HfO<sub>2</sub> (Pca2₁), (101) film, 0% biaxial strain, single domain, axis 1 = long axis, axis 3 ∥ P (fluorite reference) / DFT-LDA (remark: not checked against measurements) / elastic modulus C44 97 GPa / elastic modulus C55 103 GPa / elastic modulus C66 145 GPa
polar orthorhombic (Pca21) Hf0.5Zr0.5O2 with V on 6.25% of the cation sites and N on 3.12% of the anion sites, stress-free, one quasi-random Hf15Zr15V2O62N2 cell, single domain, axis 1 the long one and 3 along the polarization as counted from fluorite / r2SCAN meta-GGA (remark: not checked against measurements) / elastic modulus C44 84 GPa / elastic modulus C55 70 GPa / elastic modulus C66 113 GPa
polar Pca2₁ Hf<sub>0.5</sub>Zr<sub>0.5</sub>O<sub>2</sub> containing La on 6.25% of cation sites together with compensating O-site vacancies on 1.56% of O sites, stress-free, one Hf<sub>15</sub>Zr<sub>15</sub>La<sub>2</sub>O<sub>63</sub> SQS, monodomain, 1 = long axis, 3 = polarization direction with fluorite as the nonpolar reference / HSE06 hybrid DFT (remark: not checked against measurements) / elastic modulus C44 88 GPa / elastic modulus C55 73 GPa / elastic modulus C66 108 GPa
polar orthorhombic (Pca21) ZrO2 with uncompensated vacancies on 1.56% of the O sites, (111) film at -2% biaxial strain, Zr32O63 cell, single domain, axis 1 the long one and 3 along the polarization as counted from fluorite / r2SCAN meta-GGA (remark: not checked against measurements) / elastic modulus C44 89 GPa / elastic modulus C55 94 GPa / elastic modulus C66 132 GPa
polar Pca2₁ HfO<sub>2</sub> containing Mg on 3.12% of cation sites together with compensating O-site vacancies on 1.56% of O sites, ε<sub>biax</sub> = +2%, (111) film, one Hf<sub>31</sub>MgO<sub>63</sub> SQS, monodomain, axes: 1 long, 3 along P (P = 0 in fluorite) / r2SCAN+rVV10 (remark: not checked against measurements) / elastic modulus C44 82 GPa / elastic modulus C55 68 GPa / elastic modulus C66 110 GPa
polar orthorhombic (Pca21) Hf0.5Zr0.5O2 with uncompensated vacancies on 3.12% of the O sites, (111) film at -2% biaxial strain, one quasi-random Hf16Zr16O62 cell, single domain, axis 1 the long one and 3 along the polarization as counted from fluorite / DFT-LDA (remark: not checked against measurements) / elastic modulus C44 94 GPa / elastic modulus C55 107 GPa / elastic modulus C66 146 GPa
polar orthorhombic (Pca21) HfO<sub>2</sub> with Al on 3.12% of the cation sites and F on 1.56% of the anion sites, stress-free, one Hf<sub>31</sub>AlO<sub>63</sub>F SQS, monodomain, 1 = long axis, 3 = polarization direction with fluorite as the nonpolar reference / r2SCAN+rVV10 (remark: not checked against measurements) / elastic modulus C44 95 GPa / elastic modulus C55 92 GPa / elastic modulus C66 133 GPa
polar Pca2₁ Hf<sub>0.5</sub>Zr<sub>0.5</sub>O<sub>2</sub> containing Y on 12.5% of cation sites together with compensating O-site vacancies on 3.12% of O sites, ε<sub>biax</sub> = 0%, (111) film, one Hf<sub>14</sub>Zr<sub>14</sub>Y<sub>4</sub>O<sub>62</sub> SQS, monodomain, axes: 1 long, 3 along P (P = 0 in fluorite) / DFT-LDA (remark: not checked against measurements) / elastic modulus C44 68 GPa / elastic modulus C55 67 GPa / elastic modulus C66 96 GPa
polar Pca2₁ Hf<sub>0.5</sub>Zr<sub>0.5</sub>O<sub>2</sub> containing Tb on 12.5% of cation sites together with compensating O-site vacancies on 3.12% of O sites, stress-free, one Hf<sub>14</sub>Zr<sub>14</sub>Tb<sub>4</sub>O<sub>62</sub> SQS, monodomain, 1 = long axis, 3 = polarization direction with fluorite as the nonpolar reference / DFT-LDA (remark: not checked against measurements) / elastic modulus C44 70 GPa / elastic modulus C55 68 GPa / elastic modulus C66 97 GPa
polar orthorhombic (Pca21) Hf0.5Zr0.5O2 with Sm on 18.8% of the cation sites and compensating vacancies on 4.69% of the O sites, stress-free, one quasi-random Hf13Zr13Sm6O61 cell, single domain, axis 1 the long one and 3 along the polarization as counted from fluorite / r2SCAN meta-GGA (remark: not checked against measurements; the polar phase is strongly distorted; a more distorted form of the stress-free polar phase is lower) / elastic modulus C44 62 GPa / elastic modulus C55 62 GPa / elastic modulus C66 76 GPa
polar orthorhombic (Pca21) Hf<sub>0.5</sub>Zr<sub>0.5</sub>O<sub>2</sub> with Ga on 12.5% of the cation sites and Ta on 12.5% of the cation sites, stress-free, one Hf<sub>12</sub>Zr<sub>12</sub>Ga<sub>4</sub>Ta<sub>4</sub>O<sub>64</sub> SQS, monodomain, 1 = long axis, 3 = polarization direction with fluorite as the nonpolar reference / r2SCAN+rVV10 (remark: not checked against measurements) / elastic modulus C44 76 GPa / elastic modulus C55 67 GPa / elastic modulus C66 104 GPa
polar orthorhombic (Pca21) Hf0.5Zr0.5O2 with Si on 6.25% of the cation sites and uncompensated vacancies on 3.12% of the O sites, stress-free, one quasi-random Hf15Zr15Si2O62 cell, single domain, axis 1 the long one and 3 along the polarization as counted from fluorite / DFT (PBEsol) (remark: not checked against measurements; the polar phase is strongly distorted) / elastic modulus C44 71 GPa / elastic modulus C55 35 GPa / elastic modulus C66 85 GPa
polar Pca2₁ ZrO<sub>2</sub> containing Ca on 3.12% of cation sites together with compensating O-site vacancies on 1.56% of O sites, ε<sub>biax</sub> = -3%, (111) film, one Zr<sub>31</sub>CaO<sub>63</sub> SQS, monodomain, axes: 1 long, 3 along P (P = 0 in fluorite) / r2SCAN+rVV10 (remark: not checked against measurements) / elastic modulus C44 85 GPa / elastic modulus C55 86 GPa / elastic modulus C66 119 GPa
polar Pca2₁ ZrO<sub>2</sub> containing Sm on 12.5% of cation sites together with compensating O-site vacancies on 3.12% of O sites, stress-free, one Zr<sub>28</sub>Sm<sub>4</sub>O<sub>62</sub> SQS, monodomain, 1 = long axis, 3 = polarization direction with fluorite as the nonpolar reference / HSE06 hybrid DFT (remark: not checked against measurements; a more distorted form of the stress-free polar phase is lower) / elastic modulus C44 71 GPa / elastic modulus C55 60 GPa / elastic modulus C66 93 GPa
polar Pca2₁ Hf<sub>0.5</sub>Zr<sub>0.5</sub>O<sub>2</sub> containing Mg on 3.12% of cation sites together with compensating O-site vacancies on 1.56% of O sites, ε<sub>biax</sub> = -2%, (001) film, one Zr<sub>16</sub>Hf<sub>15</sub>MgO<sub>63</sub> SQS, monodomain, axes: 1 long, 3 along P (P = 0 in fluorite) / r2SCAN+rVV10 (remark: not checked against measurements) / elastic modulus C44 89 GPa / elastic modulus C55 96 GPa / elastic modulus C66 139 GPa
polar orthorhombic (Pca21) ZrO2 with Ba on 6.25% of the cation sites and compensating vacancies on 3.12% of the O sites, (001) film at +2% biaxial strain, one quasi-random Zr30Ba2O62 cell, single domain, axis 1 the long one and 3 along the polarization as counted from fluorite / DFT-LDA (remark: not checked against measurements) / elastic modulus C44 77 GPa / elastic modulus C55 65 GPa / elastic modulus C66 82 GPa
Pca2_1 Hf<sub>0.5</sub>Zr<sub>0.5</sub>O<sub>2</sub>:(La,Al) with 3.12% La and 3.12% Al on the cation sublattice and 1.56% charge-compensating V_O on the O sublattice, stress-free, one Hf<sub>15</sub>Zr<sub>15</sub>LaAlO<sub>63</sub> SQS, monodomain, 1 = long axis, 3 = polarization direction with fluorite as the nonpolar reference / DFT (PBEsol) (remark: not checked against measurements) / elastic modulus C44 83 GPa / elastic modulus C55 82 GPa / elastic modulus C66 114 GPa
polar orthorhombic (Pca21) ZrO2 with La on 3.12% of the cation sites, Ga on 3.12% of the cation sites and compensating vacancies on 1.56% of the O sites, stress-free, one quasi-random Zr30LaGaO63 cell, single domain, axis 1 the long one and 3 along the polarization as counted from fluorite / DFT-LDA (remark: not checked against measurements) / elastic modulus C44 83 GPa / elastic modulus C55 85 GPa / elastic modulus C66 115 GPa
polar Pca2₁ ZrO<sub>2</sub> containing Nd on 12.5% of cation sites together with compensating O-site vacancies on 3.12% of O sites, stress-free, one Zr<sub>28</sub>Nd<sub>4</sub>O<sub>62</sub> SQS, monodomain, 1 = long axis, 3 = polarization direction with fluorite as the nonpolar reference / r2SCAN meta-GGA (remark: not checked against measurements; the polar phase is strongly distorted) / elastic modulus C44 66 GPa / elastic modulus C55 56 GPa / elastic modulus C66 74 GPa
polar Pca2₁ ZrO<sub>2</sub> containing Fe on 6.25% of cation sites together with compensating O-site vacancies on 1.56% of O sites, stress-free, one Zr<sub>30</sub>Fe<sub>2</sub>O<sub>63</sub> SQS, monodomain, 1 = long axis, 3 = polarization direction with fluorite as the nonpolar reference / r2SCAN meta-GGA (remark: not checked against measurements) / elastic modulus C44 73 GPa / elastic modulus C55 66 GPa / elastic modulus C66 102 GPa
polar orthorhombic (Pca21) HfO<sub>2</sub> with Ca on 3.12% of the cation sites and Nb on 6.25% of the cation sites, stress-free, one Hf<sub>29</sub>Nb<sub>2</sub>CaO<sub>64</sub> SQS, monodomain, 1 = long axis, 3 = polarization direction with fluorite as the nonpolar reference / r2SCAN+rVV10 (remark: not checked against measurements) / elastic modulus C44 95 GPa / elastic modulus C55 96 GPa / elastic modulus C66 137 GPa
polar orthorhombic (Pca21) Hf0.5Zr0.5O2 with Sc on 6.25% of the cation sites and compensating vacancies on 1.56% of the O sites, (111) film at -3% biaxial strain, one quasi-random Hf15Zr15Sc2O63 cell, single domain, axis 1 the long one and 3 along the polarization as counted from fluorite / r2SCAN+rVV10 (remark: not checked against measurements) / elastic modulus C44 88 GPa / elastic modulus C55 95 GPa / elastic modulus C66 130 GPa
polar orthorhombic (Pca21) ZrO2 with Mg on 6.25% of the cation sites and compensating vacancies on 3.12% of the O sites, (001) film at 0% biaxial strain, one quasi-random Zr30Mg2O62 cell, single domain, axis 1 the long one and 3 along the polarization as counted from fluorite / r2SCAN meta-GGA (remark: not checked against measurements) / elastic modulus C44 60 GPa / elastic modulus C55 61 GPa / elastic modulus C66 86 GPa
polar orthorhombic (Pca21) ZrO2 with Al on 6.25% of the cation sites and Ta on 6.25% of the cation sites, stress-free, one quasi-random Zr28Al2Ta2O64 cell, single domain, axis 1 the long one and 3 along the polarization as counted from fluorite / r2SCAN+rVV10 (remark: not checked against measurements) / elastic modulus C44 82 GPa / elastic modulus C55 73 GPa / elastic modulus C66 112 GPa